Computed values

## a single Au adatom at a close-packed step of W(110)
transition-state theory on PBEsol with r2SCAN+rVV10's prefactor results
remark: the same calculation in r2SCAN+rVV10 missed its lab check on barriers
terrace hopping rate per path at 25 °C: 4.4e+07 s⁻¹
terrace hopping rate per path at 100 °C: 3.3e+08 s⁻¹
terrace hopping rate per path at 250 °C: 3.3e+09 s⁻¹
terrace hopping rate per path at 400 °C: 1.2e+10 s⁻¹

## isolated Ru adatom at the B-type step (triangular microfacet) on Au(111)
transition-state theory on PBEsol with r2SCAN+rVV10's prefactor results
remark: the same calculation in r2SCAN+rVV10 missed its lab check on barriers; the adatom is metastable, as it's lower once it enters or rearranges the surface
terrace hopping rate per path at 25 °C: 2.6e+10 s⁻¹
terrace hopping rate per path at 100 °C: 6.4e+10 s⁻¹

## isolated Zr adatom at the B-type step (triangular microfacet) on Pd(111)
transition-state theory on r2SCAN+rVV10 with PBEsol's prefactor results
remark: this method missed its lab check on barriers; the adatom is metastable, as it's lower once it enters or rearranges the surface; the program warned about an electronic state; the slab's magnetism may be an artefact
terrace hopping rate per path at 25 °C: 8.7e+10 s⁻¹

## isolated Bi adatom at the B-type step (triangular microfacet) on Hf(0001)
transition-state theory on RPBE with PBEsol's prefactor results
remark: the same calculation in r2SCAN+rVV10 missed its lab check on barriers; only a scale, as the barrier is under 3 kT
terrace hopping rate per path at 400 °C: 9.6e+10 s⁻¹

## single molybdenum adatom at an A-type step, with its square microfacet, on Al(111)
transition-state theory on r2SCAN+rVV10 results
remark: this method missed its lab check on barriers; the adatom is metastable, as it's lower once it enters or rearranges the surface; only a scale, as the barrier is under 3 kT
terrace hopping rate per path at 250 °C: 2.2e+11 s⁻¹
terrace hopping rate per path at 400 °C: 4.1e+11 s⁻¹

## isolated Ag adatom at a close-packed step edge of Pt(100)
transition-state theory on RPBE with r2SCAN+rVV10's prefactor results
remark: the same calculation in r2SCAN+rVV10 missed its lab check on barriers
terrace hopping rate per path at 25 °C: 260000 s⁻¹
terrace hopping rate per path at 100 °C: 6.6e+06 s⁻¹
terrace hopping rate per path at 250 °C: 2.6e+08 s⁻¹
terrace hopping rate per path at 400 °C: 2e+09 s⁻¹

## single titanium adatom at an A-type step, with its square microfacet, on Re(0001)
transition-state theory on r2SCAN+rVV10 results
remark: this method missed its lab check on barriers
terrace hopping rate per path at 25 °C: 4.5e+10 s⁻¹
terrace hopping rate per path at 100 °C: 9.8e+10 s⁻¹

## single cobalt adatom at an A-type step, with its square microfacet, on Rh(111)
transition-state theory on PBEsol results
remark: the same calculation in r2SCAN+rVV10 missed its lab check on barriers
terrace hopping rate per path at 25 °C: 4.3e+08 s⁻¹
terrace hopping rate per path at 100 °C: 2.6e+09 s⁻¹
terrace hopping rate per path at 250 °C: 2e+10 s⁻¹
terrace hopping rate per path at 400 °C: 6.2e+10 s⁻¹

## isolated Ni adatom at a close-packed step edge of Ag(100)
transition-state theory on RPBE with r2SCAN+rVV10's prefactor results
remark: the same calculation in r2SCAN+rVV10 missed its lab check on barriers; the adatom is metastable, as it's lower once it enters or rearranges the surface; functionals disagree on its spin
terrace hopping rate per path at 25 °C: 2.0 s⁻¹
terrace hopping rate per path at 100 °C: 590 s⁻¹
terrace hopping rate per path at 250 °C: 390000 s⁻¹
terrace hopping rate per path at 400 °C: 1.4e+07 s⁻¹

## a single Co adatom at a B step (with a triangular microfacet) of Ti(0001)
transition-state theory on PBEsol results
remark: the same calculation in r2SCAN+rVV10 missed its lab check on barriers
terrace hopping rate per path at 25 °C: 3.3e+08 s⁻¹
terrace hopping rate per path at 100 °C: 2.1e+09 s⁻¹
terrace hopping rate per path at 250 °C: 1.7e+10 s⁻¹
terrace hopping rate per path at 400 °C: 5.4e+10 s⁻¹